DFT results

We ran LDA on InGaTe (space group P3m1) and found that its density of states within about 0.2 eV of the Fermi energy is 0.324 states/eV per atom and its Fermi velocity averaged over the Fermi surface is 7.877 10⁵ m/s. We ran LDA on SnSi4Ge2C (space group No. 6) and found that its density of states within about 0.2 eV of the Fermi energy is 0.116 states/eV per atom. We ran r²SCAN on PdSe (space group No. 131) (pressure: 3 GPa) and found that its density of states within about 0.2 eV of the Fermi energy is 0.263 states/eV per atom and its Fermi velocity averaged over the Fermi surface is 2.538 10⁵ m/s. We ran WC on ZrW2Mo2C5 (space group No. 156) and found that its density of states within about 0.2 eV of the Fermi energy is 0.386 states/eV per atom.